Simulation summary

* hexagonal ReNbS$_{2}$Se$_{2}$ in P$\bar{6}$m2, No. 187: r²SCAN+D3(BJ) D(E) averaged from about 0.2 eV below to about 0.2 eV above E$_{F}$ 0.675 states/eV per atom
* Ta2Nb3N5 in C2/m, at 2 GPa: DFT (PBEsol) D(E) averaged from about 0.2 eV below to about 0.2 eV above E$_{F}$ 0.396 states/eV per atom
* Co3NiB2 in Fmm2, +1.5% uniaxial strain along [010], other dimensions held: vdW-DF-cx D(E) averaged from about 0.2 eV below to about 0.2 eV above E$_{F}$ 1.221 states/eV per atom, spin polarisation of the electronic states near the Fermi level -50.35 %, maximum spin magnetic moment on a single atom 0.807 μB
* TaWS4 in P-6m2, +3% biaxial strain in the (0001) plane, other dimensions held: r²SCAN+rVV10 D(E) averaged from about 0.2 eV below to about 0.2 eV above E$_{F}$ 0.392 states/eV per atom
* trigonal RuZr$_{2}$N$_{3}$ in P$\bar{3}$m1, No. 164: DFT-LDA D(E) averaged from about 0.2 eV below to about 0.2 eV above E$_{F}$ 0.347 states/eV per atom
* trigonal MnCrSTe in P3m1, No. 156: DFT (PBE) D(E) averaged from about 0.2 eV below to about 0.2 eV above E$_{F}$ 0.537 states/eV per atom, average Fermi velocity 2.653 10⁵ m/s, spin polarisation of the electronic states near the Fermi level -63.26 %, maximum spin magnetic moment on a single atom 3.423 μB
* trigonal MoCrN$_{2}$ in P$\bar{3}$m1, No. 164: r2SCAN meta-GGA D(E) averaged from about 0.2 eV below to about 0.2 eV above E$_{F}$ 0.624 states/eV per atom, average Fermi velocity 4.691 10⁵ m/s
* tetragonal Al$_{2}$Ni$_{4}$NbTi in P4/mmm, No. 123, in the unit cell of TiNbRu$_{4}$Al$_{2}$: DFT (PBEsol) D(E) averaged from about 0.2 eV below to about 0.2 eV above E$_{F}$ 0.907 states/eV per atom